| crystal | space group | system | theory | result |
|---|---|---|---|---|
| Pd$_3$S | Cmcm, #63 | +1.5% uniaxial strain along [100] | HSE | DOS within ~0.2 eV of E$_F$ 0.193 states/eV per atom; energy relative to the unstrained structure 0.929 meV/atom; uniaxial stress (tension positive) 1.361 GPa |
| CrMnAs2 | Pmn21 | +1% biaxial strain in the (100) plane | r²SCAN | DOS within ~0.2 eV of E$_F$ 0.609 states/eV per atom; spin polarisation near the Fermi level -18.43 %; largest single-site spin moment (m$_{max}$) 2.631 μ_B |